According to SOGGA, CaMgScIn (F-43m) has a bulk modulus of 48 GPa.